Calculated properties

Formula & Symmetry & System & Method & Result \\
\hline
ordered Mg$_{0.8}$Zn$_{0.2}$Se & R3m & - & AMSET without the carriers' screening of phonons (r2SCAN's bands fitted to HSE06's, with spin-orbit coupling) & share of polar phonons in the pure crystal's scattering of electrons at 900 K 94 %; ratio of the best axis's peak power factor with electrons at 900 K by AMSET to the worst axis's at that doping 7.9; peak power factor with electrons at 900 K by AMSET along the best axis 4.1 μW/(cm K²); conductivity with 10¹⁹ electrons per cm³ at 900 K by AMSET 46 S/cm; mobility with 10¹⁹ electrons per cm³ at 900 K by AMSET 29 cm²/(V s) \\
Tl$_2$CdSnTe$_4$ (thallium cadmium tin telluride) & I$\bar{4}$2m & - & AMSET without the carriers' screening of phonons (r2SCAN's bands fitted to HSE06's, with spin-orbit coupling) & share of polar phonons in the pure crystal's scattering of electrons at 900 K 97 %; ratio of the best axis's peak power factor with electrons at 900 K by AMSET to the worst axis's at that doping 1.1; peak power factor with electrons at 900 K by AMSET along the best axis 14.1 μW/(cm K²); conductivity with 10¹⁹ electrons per cm³ at 900 K by AMSET 26 S/cm; mobility with 10¹⁹ electrons per cm³ at 900 K by AMSET 16 cm²/(V s) \\
Pb3(AsO4)2 & P21/c & - & AMSET without the carriers' screening of phonons (r2SCAN's bands fitted to HSE06's, with spin-orbit coupling) & share of polar phonons in the pure crystal's scattering of electrons at 900 K 98 %; ratio of the best axis's peak power factor with electrons at 900 K by AMSET to the worst axis's at that doping 3.1; peak power factor with electrons at 900 K by AMSET along the best axis 2.8 μW/(cm K²); conductivity with 10¹⁹ electrons per cm³ at 900 K by AMSET 1 S/cm; mobility with 10¹⁹ electrons per cm³ at 900 K by AMSET 0.0 cm²/(V s) \\
Bi2MgTe4 & R-3m & - & AMSET without the carriers' screening of phonons (r2SCAN's bands fitted to HSE06's, with spin-orbit coupling) & share of polar phonons in the pure crystal's scattering of electrons at 900 K 95 %; ratio of the best axis's peak power factor with electrons at 900 K by AMSET to the worst axis's at that doping 6.0; peak power factor with electrons at 900 K by AMSET along the best axis 16.6 μW/(cm K²); conductivity with 10¹⁹ electrons per cm³ at 900 K by AMSET 94 S/cm; mobility with 10¹⁹ electrons per cm³ at 900 K by AMSET 30 cm²/(V s) \\
Lu$_6$UO$_{12}$ (lutetium uranium oxide) & R$\bar{3}$ & temperature: 900, carriers: electrons, doping: 19 & DFT-r2SCAN & share of polar phonons in the pure crystal's scattering of electrons at 900 K 0.00 %; rate at which polar phonons scatter electrons in the pure crystal at 900 K 0 per ps; electrons' deformation potential 0.6 eV; electronic permittivity, as AMSET was given it 4.3; static permittivity, as AMSET was given it 15.4; polar phonon's effective energy 61 meV \\
MgZn$_2$Se$_3$ (magnesium zinc selenide) & Cc & - & AMSET without the carriers' screening of phonons (r2SCAN's bands fitted to HSE06's, with spin-orbit coupling) & share of polar phonons in the pure crystal's scattering of electrons at 900 K 95 %; ratio of the best axis's peak power factor with electrons at 900 K by AMSET to the worst axis's at that doping 1.0; peak power factor with electrons at 900 K by AMSET along the best axis 4.6 μW/(cm K²); conductivity with 10¹⁹ electrons per cm³ at 900 K by AMSET 84 S/cm; mobility with 10¹⁹ electrons per cm³ at 900 K by AMSET 52 cm²/(V s) \\
CsYZnTe3 & Cmcm & - & AMSET without the carriers' screening of phonons (r2SCAN's bands fitted to HSE06's, with spin-orbit coupling) & share of polar phonons in the pure crystal's scattering of electrons at 900 K 98 %; ratio of the best axis's peak power factor with electrons at 900 K by AMSET to the worst axis's at that doping 419.0; peak power factor with electrons at 900 K by AMSET along the best axis 15.9 μW/(cm K²); conductivity with 10¹⁹ electrons per cm³ at 900 K by AMSET 10 S/cm; mobility with 10¹⁹ electrons per cm³ at 900 K by AMSET 6 cm²/(V s) \\
PbIn$_2$S$_4$ (lead indium sulfide) & Pnma & - & AMSET without the carriers' screening of phonons (r2SCAN's bands fitted to HSE06's, with spin-orbit coupling) & share of polar phonons in the pure crystal's scattering of electrons at 900 K 98 %; ratio of the best axis's peak power factor with electrons at 900 K by AMSET to the worst axis's at that doping 13.7; peak power factor with electrons at 900 K by AMSET along the best axis 8.8 μW/(cm K²); conductivity with 10¹⁹ electrons per cm³ at 900 K by AMSET 4 S/cm; mobility with 10¹⁹ electrons per cm³ at 900 K by AMSET 2 cm²/(V s) \\